r2SCAN meta-GGA gives interfacial N in the Rh(111)/SiO₂(0001) coincidence interface (crystalline SiO₂, α-quartz structure, O-terminated) (one solute atom per 0.81 nm², matched at 13:4 surface cells, rotated by 13.9°, SiO2 strained by -1.5% and -1.5%) (remark: not checked against measurements; an idealized interface, with no sites tried inside the SiO2; the host has moments that may be an artifact; the fracture surfaces are metastable; the bare oxygen-rich face may have a lower form) a free-surface segregation energy from an interstitial site in bulk Rh (negative if bound) (solute on the Rh fracture surface) of -2.21 eV.

r2SCAN meta-GGA gives O at the Rh Σ3 (112)[11̄0] symmetric tilt GB (fcc) (one solute atom per 0.71 nm²) (remark: not checked against measurements) a free-surface segregation energy from an interstitial site in bulk Rh (negative if bound) (solute at its most stable site on either fracture surface) of -3.34 eV.

r2SCAN meta-GGA gives H at the Rh(111)/N-terminated wurtzite AlN(0001̄) coincidence interface (one solute atom per 0.75 nm², matched at 4:3 surface cells, rotated by 30°, AlN strained by -0.1% and -0.1%) (remark: not checked against measurements; an idealized interface, with no sites tried inside the AlN; includes a transfer of charge that parted faces wouldn't have) a free-surface segregation energy from an interstitial site in bulk Rh (negative if bound) (solute on the AlN fracture surface) of -2.76 eV.

r2SCAN meta-GGA predicts that H at the Rh(111)/TaN(0001) coincidence interface with N-terminated WC-type TaN (one solute atom per 1.00 nm², matched at 16:13 surface cells, rotated by 13.9°, TaN strained by 1.5% and 1.5%) (remark: not checked against measurements; an idealized interface, with no sites tried inside the TaN; the host has moments that may be an artifact; the fracture surfaces are metastable) has a free-surface segregation energy from an interstitial site in bulk Rh (negative if bound) (solute on the Rh fracture surface) of -0.87 eV.